First-principles data

Within r2SCAN + SOC, Zr2CrNi9 (space group P4/mmm) is found to have a local orbital moment on Cr for spin quantisation along the c axis of 0.005 μB and an orbital moment per Cr atom (M ∥ a) of 0.011 μB.
Within r2SCAN + SOC, intermetallic Ni4Pd3Pt2 (space group No. 12) is found to have an orbital moment μ_L of Pt for spins parallel to [1 0 0.08] of 0.129 μB and an orbital moment μ_L of Pt for spins parallel to [0.18 0 1] of 0.128 μB.
Within r²SCAN, TlOs(PO4)2 (space group No. 147) is found to have a main component V_zz of the EFG tensor at Os of -4.05 ×10²¹ V/m², an Os quadrupolar asymmetry parameter η_Q of 0.32, an absolute value of the nuclear quadrupole coupling constant of osmium of 84.2 MHz and a highest pure quadrupole resonance frequency of osmium of 42.8 MHz.
N-type carriers in MgScO(BO3) (space group No. 62) was studied in HSE06 + SOC, where its Seebeck coefficient S at T = 600 K and doping concentration 1e+18 cm⁻³ equals -691 μV K⁻¹, its Seebeck coefficient S at T = 600 K and doping concentration 1e+19 cm⁻³ equals -493 μV K⁻¹, its Seebeck coefficient S at T = 600 K and doping concentration 1e+20 cm⁻³ equals -296 μV K⁻¹ and its Seebeck coefficient S at T = 600 K and doping concentration 1e+21 cm⁻³ equals -103 μV K⁻¹.